Compound & Symmetry & Case & Method & Remark & Result \\
\hline
amorphous phase of In-Ga-Zn-O with 1:1:2 cation stoichiometry & - & O atom (bonded to 2 In and 1 Zn; to 2 In and 2 Zn without the defect; 2.41 Å from the defect) at an O vacancy holding two H (charge 0; as two H on metals; the missing O was bonded to 1 In and 3 Zn; nearest metals Zn at 1.8 Å, In at 2.1 Å, Zn at 2.1 Å, Zn at 2.6 Å and Zn at 3.5 Å) & HSE06 on r2SCAN geometries & such values missed their lab check; a learned potential made the glass & quadrupole coupling C_Q of ¹⁷O 4.19 MHz \\
amorphous In-Zn oxide (In:Zn = 1:1) & - & O atom (bonded to 4 In; 3.81 Å from the defect) at interstitial H (charge +1; as a hydroxyl; nearest metals In at 2.6 Å, Zn at 2.6 Å, In at 2.7 Å, In at 2.9 Å and In at 3.0 Å) & DFT-r2SCAN & not checked against measurements; a learned potential made the glass; includes a lasting rearrangement of the glass; without the cell's charged background, about 0.2 eV higher per unit of positive charge; with the core hole its sign may differ & initial-state O 1s binding-energy shift (relative to its element's mean in the defect-free film) -0.46 eV; initial-state O 1s binding-energy shift (relative to the same atom without the defect) 0.19 eV \\
porous organosilicate glass (SiCOH) with two methyl groups to three Si (modelled as Si27C18O45H54) & - & one triplet O2 molecule, at one cell's bottleneck, centred 3 Å from the nearest atom of the undisturbed glass, closest contact O to H 2.84 Å & transition-state theory on r2SCAN+rVV10 & not checked against measurements; the glass is a bond-switching model; the search can miss sites where the gas takes an electron or reacts; may be far too high, as there is hardly a barrier; a lower path may be missing; the top is approximate, as no saddle converged; uncertain by an order of magnitude or more; a real film may be far more permeable & log10 of the permeability in mol/(m s Pa) (that cell's, dilute gas, 25 °C) -11.1; log10 of the permeability in mol/(m s Pa) (that cell's, dilute gas, 200 °C) -11.6; log10 of the permeability in mol/(m s Pa) (that cell's, dilute gas, 400 °C) -11.8 \\
antipolar orthorhombic (Pbca) HfO₂ doped with 6.25 cat.% Mg, charge-compensated by oxygen vacancies on 3.12% of the O sites & - & zero pressure, one Hf₃₀Mg₂O₆₂ SQS & r2SCAN+rVV10 & not checked against measurements & shortest edge of the pseudocubic cell 4.995 Å; middle edge of the pseudocubic cell 5.059 Å; longest edge of the pseudocubic cell 5.193 Å \\
MeOH adsorbed on bare hexagonal La2O3(0001) & - & coverage 0.83 per nm², intact & RPBE-D3//r2SCAN+rVV10 & at best metastable, as a reacted form is lower in r2SCAN+rVV10 & adsorption energy (negative if bound) -0.62 eV \\
amorphous phase of In-Ga-Zn-O with 1:1:4 cation stoichiometry & - & Zn atom (bonded to 3 O and 1 H; to 4 O without the defect; 1.75 Å from the defect) at an O vacancy holding two H (charge +2; as one H on metal and a hydroxyl; the missing O was bonded to 1 Ga and 2 Zn; nearest metals Ga at 1.8 Å, Zn at 1.9 Å, Zn at 2.9 Å, Ga at 3.3 Å and Zn at 3.4 Å) & DFT-r2SCAN & not checked against measurements; a learned potential made the glass; without the cell's charged background, about 0.2 eV higher per unit of positive charge; with the core hole its sign may differ & initial-state Zn 1s binding-energy shift (relative to its element's mean in the defect-free film) 0.78 eV; initial-state Zn 1s binding-energy shift (relative to the same atom without the defect) 0.96 eV \\
interstitial H₂ in amorphous In-Ga-O (In:Ga = 1:5) & - & averaged over sites neighbouring voids & DFT-HSE06 & a learned potential made the glass; not checked against measurements & lowest single-hop barrier (charge 0, H2 moves to another place) 0.96 eV; lowest single-hop barrier (charge 0, from H2 to one H on metal and a hydroxyl) 0.84 eV \\
Si & - & interstitial Pt (Ptᵢ), charge +1, spin 1/2, about C2h symmetry, nucleus: Si with 4 Si at 2.32 to 2.60 Å and 1 Pt at 2.41 Å, 2.6 Å from the atom with the most spin, mean of 4 alike & DFT-HSE06 & probably depends on the cell's size & net spin on the atom (in its Voronoi cell) 0.027 electrons; net p spin on the atom (in its PAW sphere) 0.008 electrons; net d spin on the atom (in its PAW sphere) 0.003 electrons \\
rhombohedral LaAlO₃ & R3̄c & Mg on the Al site (Mg(Al)), ground-state structure at each charge state q & DFT-HSE06 & rough, as the host's stress is far from linear; it may have changed its form; not checked against measurements & change in formation energy at -2% biaxial strain in the (001) plane (charge -1, Fermi level at the valence band top) 235 meV \\
a-InGaZnO₄ at a low density of 4.75 g/cm³ & - & O atom (bonded to 3 In; 2.94 Å from the defect) at an O vacancy holding two H (charge 0; as two H on metals; the missing O was bonded to 2 In, 1 Ga and 1 Zn; nearest metals In at 2.0 Å, Ga at 2.3 Å, In at 2.5 Å, Zn at 2.5 Å and Zn at 3.4 Å) & DFT-r2SCAN & not checked against measurements; a learned potential made the glass; with the core hole its sign may differ & initial-state O 1s binding-energy shift (relative to its element's mean in the defect-free film) -0.56 eV; initial-state O 1s binding-energy shift (relative to the same atom without the defect) 0.00 eV \\
reaction Mo(CH2CHCH2)Cp(CO)2* → Mo(CH2CHCH2)Cp(CO)* + CO* on Mo(110) precovered with 4.6 H per nm² & - & 1.75 nm² surface supercell & rev-vdW-DF2 & - & Mo-C distance in the transition state (breaking bond) 2.86 Å; magnitude of the transition state's imaginary frequency (rigid slab) 126 cm-1; net Bader charge on the adsorbate in the transition state -2.68 e; zero-point correction to the forward barrier 0.00 eV \\
the reaction CH2NH2* → CH2NH* + H* on Mo/Si-terminated tetragonal MoSi2(110) & - & - & harmonic transition-state theory on rev-vdW-DF2 & this method missed its lab check on barriers & log10 of the forward rate constant in s⁻¹ (200 °C) 3.1; log10 of the forward rate constant in s⁻¹ (300 °C) 4.7; log10 of the forward rate constant in s⁻¹ (400 °C) 5.9; log10 of the backward rate constant in s⁻¹ (300 °C, per site at unit coverages) -0.2 \\
beta-Si3N4 & P63/m & Sb on Si's site, net spin 1 μB at charge 0 and 0 μB at charge -1, in a metastable form at charge -1 & HSE06 + one-dimensional multiphonon theory & one charge is never the lowest (negative U); depends on where the coupling is taken; such values missed their lab check badly, and real capture can be far faster & direct multiphonon capture cross-section at 300 K (electron capture at charge 0) 5.1e-16 cm²; direct multiphonon capture cross-section at 150 K (electron capture at charge 0) 3e-16 cm²; direct multiphonon capture cross-section at 450 K (electron capture at charge 0) 9.5e-16 cm²; direct multiphonon capture coefficient at 300 K (electron capture at charge 0) 7e-09 cm³/s; activation energy of the capture cross-section near 300 K (electron capture at charge 0) 0.03 eV \\
SiC & P6₃mc & inversion domain boundary of the type IDB* on (11-20) & PBEsol on r2SCAN geometries & not checked against measurements & fault energy 545 mJ/m² \\
zinc-blende Si₀.₅Ge₀.₅ & - & interstitial O paired with interstitial H (Oᵢ–Hᵢ), an ordered alloy, charge 0, spin 1/2, about Cs symmetry, nucleus: Ge with 3 Si at 2.38 to 2.39 Å and 1 O at 2.60 Å, with the most spin & PBEsol on HSE06 geometries & this charge is never the stable one & net spin on the atom (in its Voronoi cell) 0.308 electrons \\
ZrCl₄ adsorbate on the clean (111) surface of rhodium & - & adsorbed without dissociation, 1.01/nm² & r2SCAN+rVV10 & this method missed its lab check & adsorption energy (negative if bound) -2.87 eV \\